Simulation summary

compound  case  theory  remark  initial-state O 1s binding-energy shift (relative to its element's mean in the defect-free film) [eV]  initial-state O 1s binding-energy shift (relative to the same atom without the defect) [eV]
amorphous In-Ga-O with In:Ga = 1:5  O atom (of a hydroxyl; neighbours Ga at 2.10 Å (which has 6 O), In at 2.13 Å (6 O), In at 2.33 Å (5 O); H at 0.980 Å; 0.98 Å from the defect) at interstitial H (charge +1; as a hydroxyl; nearest metals Ga at 2.3 Å, In at 2.4 Å, Ga at 2.5 Å, In at 2.7 Å and Ga at 2.8 Å)  r2SCAN  not checked against measurements; a learned potential made the glass; without the cell's charged background, about 0.2 eV higher per unit of positive charge; with the core hole its sign may differ  0.82  1.73
amorphous oxide with a metal composition of In:Ga:Zn = 2:3:1  O atom (bonded to 4 Ga; 3.78 Å from the defect) at interstitial H (charge -1; as a hydroxyl; nearest metals Ga at 2.6 Å, Ga at 2.6 Å, Ga at 2.8 Å, Ga at 3.4 Å and Zn at 3.4 Å)  r2SCAN  not checked against measurements; a learned potential made the glass; it may ionize in a larger cell; metals trap two of the electrons, and in HSE06 such forms are almost never as stable as charge +1; without the cell's charged background, about 0.2 eV higher per unit of positive charge; with the core hole its sign may differ  0.19  0.03
amorphous In-Ga-Zn oxide (In:Ga:Zn = 1:3:6)  O atom (bonded to 1 In, 1 Ga and 1 Zn; 3.05 Å from the defect) at an O vacancy with one H 2.9 Å away (charge -1; as H on metal; the missing O was bonded to 1 Ga and 3 Zn; the metals nearest to the vacant site are Zn at 1.7 Å, Ga at 1.7 Å, Zn at 1.7 Å, Zn at 2.6 Å and Zn at 2.9 Å)  r2SCAN  not checked against measurements; a learned potential made the glass; metals trap two of the electrons, and in HSE06 such forms are almost never as stable as charge +1; without the cell's charged background, about 0.2 eV higher per unit of positive charge; with the core hole its sign may differ  -0.20  -0.24
amorphous Ga-Zn-O with Ga:Zn = 2:1  O atom (bonded to 3 Ga and 1 Zn; 2.76 Å from the defect) at an O vacancy holding one H (charge +1; as H on metal; the missing O was bonded to 2 Ga and 2 Zn; nearest metals Ga at 1.7 Å, Ga at 2.2 Å, Zn at 2.5 Å, Zn at 2.5 Å and Zn at 2.9 Å)  r2SCAN  not checked against measurements; a learned potential made the glass; without the cell's charged background, about 0.2 eV higher per unit of positive charge; with the core hole its sign may differ  0.25  0.03
amorphous In-Zn-O with In:Zn = 1:3  O atom (bonded to 1 In and 3 Zn; 3.87 Å from the defect) at two interstitial H from a split H2 (charge 0; as one H on metal and a hydroxyl; the metals nearest to either H are Zn at 1.6 Å, Zn at 1.7 Å, Zn at 2.5 Å, Zn at 2.5 Å and In at 2.7 Å)  r2SCAN  not checked against measurements; a learned potential made the glass; includes a lasting rearrangement of the glass; with the core hole its sign may differ  0.46  0.16
amorphous Ga-Zn oxide (Ga:Zn = 1:2)  O atom (bonded to 2 Ga and 1 Zn; 2.86 Å from the defect) at interstitial H (charge -1; as a hydroxyl; nearest metals Ga at 2.3 Å, Zn at 2.4 Å, Zn at 2.6 Å, Zn at 2.7 Å and Zn at 3.0 Å)  r2SCAN  not checked against measurements; a learned potential made the glass; metals trap two of the electrons, and in HSE06 such forms are almost never as stable as charge +1; includes a lasting rearrangement of the glass; without the cell's charged background, about 0.2 eV higher per unit of positive charge; with the core hole its sign may differ  0.05  -0.02
amorphous oxide with a metal composition of In:Ga:Zn = 4:1:1  O atom (bonded to 3 In; 3.11 Å from the defect) at an O vacancy holding one H (charge +1; as H on metal; the missing O was bonded to 4 In; nearest metals In at 2.1 Å, In at 2.2 Å, In at 2.3 Å, In at 2.8 Å and In at 3.8 Å)  r2SCAN  not checked against measurements; a learned potential made the glass; without the cell's charged background, about 0.2 eV higher per unit of positive charge; with the core hole its sign may differ  -0.44  0.08
amorphous In-Ga-Zn oxide (In:Ga:Zn = 2:1:3)  O atom (bonded to 2 In and 2 Zn; to 2 In and 1 Zn without the defect; 3.89 Å from the defect) at interstitial H (charge -1; as a hydroxyl; nearest metals Zn at 2.5 Å, In at 2.5 Å, Zn at 2.5 Å, Zn at 2.6 Å and In at 2.7 Å)  r2SCAN  not checked against measurements; a learned potential made the glass; it may ionize in a larger cell; metals trap two of the electrons, and in HSE06 such forms are almost never as stable as charge +1; without the cell's charged background, about 0.2 eV higher per unit of positive charge; with the core hole its sign may differ  -0.32  -0.57
amorphous In-Ga oxide (In:Ga = 1:2)  O atom (bonded to 2 In and 1 Ga; 3.94 Å from the defect) at interstitial H (charge -1; as a hydroxyl; nearest metals Ga at 2.4 Å, Ga at 2.6 Å, In at 2.7 Å, Ga at 2.9 Å and In at 2.9 Å)  r2SCAN  not checked against measurements; a learned potential made the glass; metals trap two of the electrons, and in HSE06 such forms are almost never as stable as charge +1; includes a lasting rearrangement of the glass; without the cell's charged background, about 0.2 eV higher per unit of positive charge; with the core hole its sign may differ  -0.67  -0.08
Ga2O3 with an amorphous structure  O atom (bonded to 3 Ga; 3.24 Å from the defect) at an O vacancy holding two H (charge +2; as one H on metal and a hydroxyl; the missing O was bonded to 3 Ga; nearest metals Ga at 1.8 Å, Ga at 1.8 Å, Ga at 2.3 Å, Ga at 2.9 Å and Ga at 3.3 Å)  r2SCAN  not checked against measurements; a learned potential made the glass; without the cell's charged background, about 0.2 eV higher per unit of positive charge; with the core hole its sign may differ  0.34  -0.12
amorphous In-Zn oxide (In:Zn = 2:1)  O atom (bonded to 3 In and 1 Zn; 3.60 Å from the defect) at interstitial H (charge -1; as H on metal; nearest metals Zn at 1.7 Å, In at 1.9 Å, Zn at 2.8 Å, Zn at 3.0 Å and Zn at 3.4 Å)  r2SCAN  not checked against measurements; a learned potential made the glass; usually not the lowest form at this charge; includes a lasting rearrangement of the glass; without the cell's charged background, about 0.2 eV higher per unit of positive charge; with the core hole its sign may differ  0.11  -0.12
amorphous Ga-Zn oxide (Ga:Zn = 1:1)  O atom (bonded to 3 Zn; 2.51 Å from the defect) at an O vacancy holding one H (charge -1; as H on metal; the missing O was bonded to 2 Ga and 1 Zn; nearest metals Ga at 1.7 Å, Ga at 2.0 Å, Zn at 2.2 Å, Ga at 3.6 Å and Ga at 3.6 Å)  r2SCAN  not checked against measurements; a learned potential made the glass; metals trap two of the electrons; without the cell's charged background, about 0.2 eV higher per unit of positive charge; with the core hole its sign may differ  -0.66  -0.15
amorphous In-Ga-Zn oxide (In:Ga:Zn = 1:3:2)  O atom (bonded to 3 Ga; 2.86 Å from the defect) at an O vacancy with one H 2.2 Å away (charge -1; as H on metal; the missing O was bonded to 3 Ga; the metals nearest to the vacant site are Ga at 1.6 Å, Ga at 1.6 Å, Ga at 2.5 Å, Ga at 3.2 Å and Ga at 3.3 Å)  r2SCAN  not checked against measurements; a learned potential made the glass; metals trap two of the electrons, and in HSE06 such forms are almost never as stable as charge +1; without the cell's charged background, about 0.2 eV higher per unit of positive charge; with the core hole its sign may differ  0.26  -0.31
amorphous In-Ga-O with In:Ga = 3:1  O atom (bonded to 4 In; 3.58 Å from the defect) at an O vacancy holding two H (charge +2; as one H on metal and a hydroxyl; the missing O was bonded to 4 In; nearest metals In at 2.2 Å, In at 2.2 Å, In at 2.2 Å, In at 2.7 Å and In at 3.8 Å)  r2SCAN  not checked against measurements; a learned potential made the glass; without the cell's charged background, about 0.2 eV higher per unit of positive charge; with the core hole its sign may differ  0.90  0.40
amorphous In-Zn-O with In:Zn = 1:5  O atom (bonded to 1 In and 3 Zn; 3.13 Å from the defect) at an O vacancy (charge 0; the missing O was bonded to 1 In and 3 Zn; nearest metals Zn at 1.5 Å, Zn at 2.0 Å, Zn at 2.4 Å, In at 2.5 Å and Zn at 3.1 Å)  r2SCAN  not checked against measurements; a learned potential made the glass; with the core hole its sign may differ  0.23  0.14
amorphous In-Ga-O with In:Ga = 2:1  O atom (bonded to 2 In and 1 Ga; 3.08 Å from the defect) at an O vacancy (charge 0; the missing O was bonded to 1 In and 2 Ga; nearest metals In at 1.5 Å, Ga at 1.9 Å, In at 3.2 Å, Ga at 3.2 Å and Ga at 3.4 Å)  r2SCAN  not checked against measurements; a learned potential made the glass; includes a lasting rearrangement of the glass; with the core hole its sign may differ  -0.39  -0.22
amorphous oxide with a metal composition of In:Ga:Zn = 3:2:1  O atom (bonded to 3 In and 1 Ga; 3.14 Å from the defect) at interstitial H (charge +1; as a hydroxyl; nearest metals Zn at 2.3 Å, In at 2.4 Å, In at 2.6 Å, In at 2.7 Å and In at 3.5 Å)  r2SCAN  not checked against measurements; a learned potential made the glass; without the cell's charged background, about 0.2 eV higher per unit of positive charge; with the core hole its sign may differ  0.53  0.12
amorphous oxide with a metal composition of In:Ga:Zn = 1:1:2  O atom (bonded to 2 In and 1 Zn; 3.42 Å from the defect) at interstitial H (charge -1; as H on metal; nearest metals Zn at 1.7 Å, In at 2.0 Å, In at 2.8 Å, Zn at 3.1 Å and Ga at 3.4 Å)  r2SCAN  not checked against measurements; a learned potential made the glass; usually not the lowest form at this charge; without the cell's charged background, about 0.2 eV higher per unit of positive charge; with the core hole its sign may differ  -0.43  0.00
amorphous In-Ga-O with In:Ga = 1:1  O atom (bonded to 2 In and 2 Ga; to 1 In and 2 Ga without the defect; 2.90 Å from the defect) at interstitial H (charge -1; as a hydroxyl; nearest metals Ga at 2.4 Å, Ga at 2.6 Å, Ga at 2.6 Å, In at 2.7 Å and In at 3.4 Å)  r2SCAN  not checked against measurements; a learned potential made the glass; metals trap two of the electrons, and in HSE06 such forms are almost never as stable as charge +1; without the cell's charged background, about 0.2 eV higher per unit of positive charge; with the core hole its sign may differ  0.34  0.73
amorphous oxide with a metal composition of In:Ga:Zn = 5:1:6  O atom (bonded to 1 In and 3 Zn; 2.73 Å from the defect) at two interstitial H from a split H2 (charge 0; as one H on metal and a hydroxyl; the metals nearest to either H are Zn at 1.7 Å, Zn at 1.8 Å, In at 2.7 Å, Zn at 2.7 Å and Zn at 2.7 Å)  r2SCAN  not checked against measurements; a learned potential made the glass; with the core hole its sign may differ  0.55  -0.16
amorphous Ga-Zn-O with Ga:Zn = 5:1  O atom (bonded to 2 Ga and 1 Zn; 3.59 Å from the defect) at interstitial H (charge -1; as H on metal; nearest metals Zn at 1.7 Å, Ga at 1.7 Å, Zn at 2.8 Å, Ga at 3.1 Å and Ga at 3.1 Å)  r2SCAN  not checked against measurements; a learned potential made the glass; usually not the lowest form at this charge; without the cell's charged background, about 0.2 eV higher per unit of positive charge; with the core hole its sign may differ  -0.50  0.01
amorphous InGaZnO4  O atom (bonded to 2 In and 1 Ga; 2.80 Å from the defect) at an O vacancy with one H 4.1 Å away (charge -1; as H on metal; the missing O was bonded to 2 Ga and 1 Zn; the metals nearest to the vacant site are In at 2.0 Å, In at 2.1 Å, In at 2.4 Å, Ga at 2.8 Å and Ga at 3.5 Å)  r2SCAN  not checked against measurements; a learned potential made the glass; it may ionize in a larger cell; metals trap two of the electrons, and in HSE06 such forms are almost never as stable as charge +1; without the cell's charged background, about 0.2 eV higher per unit of positive charge; with the core hole its sign may differ  -0.32  -0.25
amorphous In-Zn-O with In:Zn = 5:1  O atom (bonded to 4 In; 2.78 Å from the defect) at an O vacancy (charge +2; the missing O was bonded to 4 In; nearest metals In at 2.1 Å, In at 2.4 Å, In at 2.6 Å, In at 3.1 Å and In at 3.1 Å)  r2SCAN  not checked against measurements; a learned potential made the glass; without the cell's charged background, about 0.2 eV higher per unit of positive charge; with the core hole its sign may differ  0.45  0.49
amorphous oxide with a metal composition of In:Ga:Zn = 3:1:1  O atom (bonded to 3 In and 1 Zn; 3.02 Å from the defect) at an O vacancy (charge 0; the missing O was bonded to 3 In and 1 Zn; nearest metals In at 1.8 Å, In at 2.1 Å, Zn at 2.4 Å, In at 2.4 Å and Ga at 2.9 Å)  r2SCAN  not checked against measurements; a learned potential made the glass; with the core hole its sign may differ  -0.20  0.14